Calculated properties

According to HSE06, an interstitial As atom in rutile titania in P4₂/mnm (remark: this charge state isn't settled) has a minimum As–O interatomic distance in charge state +5 of 1.75 Å, a minimum As–O interatomic distance in charge state +3 of 1.77 Å and a minimum As–O interatomic distance in charge state 0 of 1.80 Å.
According to r2SCAN, an As substitutional on Si in hafnon (hafnium orthosilicate) has a minimum As–O interatomic distance in charge state +1 of 1.68 Å, an As displacement from the ideal lattice site, charge state +1 of 0.00 Å, a minimum As–O interatomic distance in charge state -1 of 1.83 Å and an As displacement from the ideal lattice site, charge state -1 of 0.42 Å.
According to HSE06, an As substitutional on Ta in LiNbO3-type lithium tantalate has a minimum As–O interatomic distance in charge state +1 of 1.79 Å, an As displacement from the ideal lattice site, charge state +1 of 0.21 Å, a minimum As–O interatomic distance in charge state 0 of 1.80 Å, an As displacement from the ideal lattice site, charge state 0 of 0.03 Å, a minimum As–O interatomic distance in charge state -2 of 1.83 Å and an As displacement from the ideal lattice site, charge state -2 of 0.25 Å.
According to r2SCAN, an As substitutional on Ta in B-tantalum(V) oxide in C2/c has a minimum As–O interatomic distance in charge state -2 of 1.77 Å and an As displacement from the ideal lattice site, charge state -2 of 0.25 Å.
At the r2SCAN level, an As substitutional on O in c-indium sesquioxide shows a minimum As–O interatomic distance in charge state +1 of 1.90 Å and an As displacement from the ideal lattice site, charge state +1 of 0.92 Å.
According to HSE06, an As substitutional on W in monoclinic tungstic oxide in P2₁/c (remark: this charge state isn't settled) has a minimum As–O interatomic distance in charge state +3 of 1.64 Å, an As displacement from the ideal lattice site, charge state +3 of 0.71 Å, a minimum As–O interatomic distance in charge state +2 of 1.67 Å, an As displacement from the ideal lattice site, charge state +2 of 0.76 Å, a minimum As–O interatomic distance in charge state -1 of 1.71 Å and an As displacement from the ideal lattice site, charge state -1 of 0.03 Å.
At the r2SCAN level, an As substitutional on Zr in orthorhombic HZO in Cmmm shows a minimum As–O interatomic distance in charge state +1 of 1.88 Å and an As displacement from the ideal lattice site, charge state +1 of 0.01 Å.
At the r2SCAN level, As on Ga's site in alpha-Ga2O3 in R-3c shows a minimum As–O interatomic distance in charge state +2 of 1.81 Å, an As displacement from the ideal lattice site, charge state +2 of 0.13 Å, a minimum As–O interatomic distance in charge state 0 of 2.05 Å and an As displacement from the ideal lattice site, charge state 0 of 0.04 Å.
According to DD-RSH-CAM, As on Zn's site in MgZnO2 in Pmc21 (an ordered alloy) (remark: this charge state isn't settled) has a minimum As–O interatomic distance in charge state +3 of 1.69 Å, an As displacement from the ideal lattice site, charge state +3 of 0.03 Å, a minimum As–O interatomic distance in charge state +1 of 1.79 Å and an As displacement from the ideal lattice site, charge state +1 of 0.04 Å.
According to DD-RSH-CAM, an As substitutional on Ti in rhombohedral PZT 50/50 in R3m has a minimum As–O interatomic distance in charge state +1 of 1.80 Å, an As displacement from the ideal lattice site, charge state +1 of 0.13 Å, a minimum As–O interatomic distance in charge state -1 of 1.78 Å and an As displacement from the ideal lattice site, charge state -1 of 0.43 Å.
At the DD-RSH-CAM level, an interstitial As atom in baddeleyite-type hafnium dioxide shows a minimum As–O interatomic distance in charge state +5 of 1.73 Å, a minimum As–O interatomic distance in charge state +3 of 1.71 Å, a minimum As–O interatomic distance in charge state +1 of 2.04 Å, a minimum As–O interatomic distance in charge state -1 of 1.88 Å and a minimum As–Hf interatomic distance in charge state -3 of 2.49 Å.
At the HSE06 level, an As substitutional on Ti in rhombohedral barium titanium oxide in R3m shows a minimum As–O interatomic distance in charge state +1 of 1.71 Å, an As displacement from the ideal lattice site, charge state +1 of 0.23 Å, a minimum As–O interatomic distance in charge state -1 of 1.83 Å and an As displacement from the ideal lattice site, charge state -1 of 0.34 Å.